First-principles data

crystal; symmetry; method; volume [Å³ per atom]
GaCeRbSe4; P21/m, No. 11; r²SCAN+rVV10; 29